Simulation summary

When Ba3Sn2 (P43212) is calculated with r2SCAN meta-GGA, the average electron effective mass is 1.40 m_0.
When Cl6 K2 Tc1 (Fm-3m) is calculated with r2SCAN+rVV10, the average electron effective mass is 2.00 m_0.
We ran r2SCAN+rVV10 on C30H28N2NiS4 (P-1) and found that its average electron effective mass is 39.00 m_0.
We ran r2SCAN+rVV10 on Li1 Na3 Te6 Th2 (C2/m) and found that its average electron effective mass is 0.72 m_0.
We ran r2SCAN+rVV10 on C<sub>11</sub>H<sub>9</sub>AgClN<sub>3</sub>S (P-1) and found that its average electron effective mass is 7.50 m_0.
We ran r2SCAN+rVV10 on Au1 Cs1 Hg1 Se2 (Cmme) and found that its average electron effective mass is 0.34 m_0.
We ran r2SCAN meta-GGA on N2 Se1 Zr2 (P6<sub>3</sub>/mmc) and found that its average electron effective mass is 0.43 m_0.
When half-Heusler GdNiBi is calculated with r2SCAN meta-GGA, the average electron effective mass is 0.63 m_0.
We ran r2SCAN+rVV10 on ZnN6O14 (Fdd2) and found that its average electron effective mass is 49.00 m_0.
We ran r2SCAN+U on B1 Ca1 Mn1 O4 (Pnma) and found that its average electron effective mass is 2.90 m_0.
When stannite Cu<sub>2</sub>MnSnS<sub>4</sub> is calculated with r2SCAN meta-GGA, the average electron effective mass is 0.25 m_0.
We ran r2SCAN meta-GGA on F2 Sn1 (P4<sub>2</sub>/mnm) and found that its average electron effective mass is 0.94 m_0.